ordered Mg0.5Zn0.5O (Pmc21), S-on-O substitution (S_{O}), ordered alloy, Wyckoff position 2a, neighbors: 2 Mg + 2 Zn, mean distance 1.98 Å by r²SCAN with HSE06 band edges (remark: a further charge may be stable) → highest stable charge 2 e, lowest stable charge 0.00 e
ordered Mg0.75Cd0.25Te (P-43m), Br-on-Te substitution (Br_{Te}), chemically ordered alloy by DD-RSH-CAM (remark: this method missed its lab check) → highest stable charge 1 e, lowest stable charge -1 e